Calculated properties

At the r2SCAN with half a core hole level, an O atom (neighbours Ga at 1.89 Å (which has 4 O), Ga at 1.90 Å (4 O), Ga at 1.96 Å (4 O)) in a-GaZnO (Ga:Zn = 5:1) (defect-free, quenched sample 4, 1 eV broadening, energy scale calibrated to ZnO's measured peak) (remark: such values missed their lab check; a learned potential made the glass) shows an O K-edge onset energy (σ = 0.25 Mb) of 532.99 eV, an O K-edge XAS intensity-weighted average energy (IWAE, 528–548 eV) of 539.04 eV, a 1st peak energy in O K-XANES (of 3 peaks) of 534.9 eV, an energy of the 2nd of 3 maxima in the oxygen K-edge X-ray absorption spectrum of 537.5 eV and a position of the 3rd of 3 oxygen K-edge X-ray absorption peaks of 539.4 eV.

At the r2SCAN molecular dynamics level, the Si knock-on in Si$_{2}$N$_{2}$O (sinoite structure, axes c < b < a, bonded to 3 N and 1 O, 200-atom cell at 0 K, kicked about 3° off [010], 31° from pointing at a bonded neighbour, on a line that passes 0.9 Å from the N atom 1.5 Å ahead) (remark: not checked against measurements) shows a total formation energy of the relaxed defects left by a recoil of 51.4 eV of 14.33 eV.

At the harmonic transition-state theory on RPBE//rev-vdW-DF2 level, the reaction Si2H6* → 2 SiH3* on Mo(110) precovered with 2.3 (Cp) per nm² (1.75 nm² cell) (remark: an adsorbed state may be short-lived; it may split as it lands; the path may rise further; only an estimate, as no saddle converged; the reactant is unbound in this method, so this means little) shows a log10 of the forward rate constant in s⁻¹ at 200 °C of 9.1, a log10 of the forward rate constant in s⁻¹ at 300 °C of 9.6 and a log10 of the forward rate constant in s⁻¹ at 400 °C of 9.9.

At the hybrid DFT (HSE06) level, As$_{Si}$-Si$_{i}$ in c-Si (net spin 1 μB at charge 0 and 0 μB at charge -1) (remark: it has rearranged away from the named sites; such values missed their lab check) shows a relaxation energy in charge state 0, from the equilibrium geometry of charge state -1 of 0.15 eV and a relaxation energy in charge state -1, from the equilibrium geometry of charge state 0 of 0.11 eV.